Calculated properties

NbV4In (space group F-43m), neutral Nb-on-In antisite, 24-atom cell, from the pure elements by MACE-MPA-0 (machine-learned potential) → formation enthalpy -0.85 eV
CrCo₄Ga₃ (space group P4/mmm, tetragonal), neutral cobalt on the chromium site (Co_Cr), 32-atom supercell, referenced to the pure elements by PET-OMat-S (machine-learned potential) → formation enthalpy 0.20 eV
SrTiPd₆ (space group P4/mmm, tetragonal), neutral strontium monovacancy (V_Sr), 32-atom supercell, referenced to the pure elements by PBEsol → formation enthalpy 3.22 eV
Mg₂YPd₄Sn (space group R-3m, rhombohedral), neutral magnesium monovacancy (V_Mg), 32-atom supercell, referenced to the pure elements by r2SCAN → formation enthalpy 1.67 eV
Ca3MgIn12 (space group P4/mmm), neutral In vacancy (site 3 of 5), 32-atom cell, from the pure elements by PBEsol (remark: doubtful) → formation enthalpy 0.74 eV
TiNbRu6 (space group P4/mmm), neutral Ru-on-Nb antisite, 32-atom cell, from the pure elements by r2SCAN+SOC (remark: doubtful: it includes the strain energy of another functional's geometry) → formation enthalpy 1.04 eV
Sc₄SnC₂Se (space group P-6m2, hexagonal), neutral carbon monovacancy (V_C), 32-atom supercell, referenced to the pure elements by PBEsol → formation enthalpy 1.55 eV
Fe12B5Si (space group Immm), neutral Fe vacancy (3-fold site), 36-atom cell, from the pure elements by r2SCAN → formation enthalpy 1.55 eV
SrRh₄Si₃ (space group P4/mmm, tetragonal), neutral rhodium monovacancy (V_Rh), 32-atom supercell, referenced to the pure elements by SevenNet-l3i5 (machine-learned potential) → formation enthalpy 2.17 eV
CaMg₂Rh (space group Pnma, orthorhombic), neutral calcium monovacancy (V_Ca), 32-atom supercell, referenced to the pure elements by r2SCAN → formation enthalpy 2.16 eV
In2Ga2Al3Sb7 (space group P1), neutral Sb-on-Al antisite (site 2 of 3), 28-atom cell, from the pure elements by HSE06 (remark: doubtful: it includes the strain energy of another functional's geometry) → formation enthalpy 2.07 eV
In₃GaP₄ (space group I2₁2₁2₁, orthorhombic), neutral phosphorus monovacancy (V_P) (next to 2 Ga and 2 In), 32-atom supercell, referenced to the pure elements by r2SCAN (remark: doubtful: it includes the strain energy of another functional's geometry) → formation enthalpy 2.89 eV